Compound  Case  Method  Remark  Result
clean (111) surface of iridium  Ru atom (in O3Ru; bonded to 3 O, and to Ir of the surface) of the adsorbed product of the step RuO4 → RuO3* + O*, adsorbed at an areal density of 0.98/nm²  RPBE ΔSCF on r2SCAN+rVV10 geometries  not checked against measurements; the product may have lower forms; less sure for a transition metal in a compound  XPS chemical shift of Ru 3d5/2 vs. Ru bonded to 4 O in RuO4(g) (adsorbate-free surface work function added) -7.75 eV
clean (001)-oriented C54 TiSi2 surface  Ru atom (bonded to 4 C, and to 2 Si and 2 Ti of the surface) of intact adsorbed RuCp2, adsorbed at an areal density of 0.64/nm²  r2SCAN ΔSCF on r2SCAN+rVV10 geometries  not checked against measurements; the thin slab distorts; the surface is metastable, as it has a lower form; partly dissociated, with a bond stretched by over 18%; a bond of the surface opens; less sure for a transition metal in a compound  core-level Ru 3d5/2 binding-energy shift (relative to Ru bonded to 10 C in gaseous RuCp2, after adding the adsorbate-free surface's work function) -2.76 eV; initial-state part of the Ru 3d5/2 shift (relative to Ru bonded to 10 C in gaseous RuCp2, after adding the adsorbate-free surface's work function) 0.21 eV; final-state (screening) part of the Ru 3d5/2 shift (relative to Ru bonded to 10 C in gaseous RuCp2, after adding the adsorbate-free surface's work function) -2.97 eV
clean (0001) surface of ruthenium  Ru atom (in C7H9Ru; bonded to 5 C, and to 3 Ru of the surface) of the adsorbed product of the step Ru(EtCp)2 → Ru(EtCp)* + EtCp*, adsorbed at an areal density of 0.99/nm²  r2SCAN ΔSCF on r2SCAN+rVV10 geometries  not checked against measurements; the product may have lower forms; less sure for a transition metal in a compound  core-level Ru 3d5/2 binding-energy shift (relative to Ru bonded to 10 C in gaseous Ru(EtCp)2, after adding the adsorbate-free surface's work function) -0.66 eV; initial-state part of the Ru 3d5/2 shift (relative to Ru bonded to 10 C in gaseous Ru(EtCp)2, after adding the adsorbate-free surface's work function) 2.39 eV; final-state (screening) part of the Ru 3d5/2 shift (relative to Ru bonded to 10 C in gaseous Ru(EtCp)2, after adding the adsorbate-free surface's work function) -3.05 eV
bare MgO (100) substrate  Ru atom (in a molecule with no bond to the surface; bonded to 10 C) of intact adsorbed Ru(EtCp)2, adsorbed at an areal density of 0.71/nm²  HSE06 ΔSCF on r2SCAN+rVV10 geometries  not checked against measurements; less sure for a transition metal in a compound  core-level Ru 3d5/2 binding-energy shift (relative to Ru bonded to 10 C in gaseous Ru(EtCp)2) -0.64 eV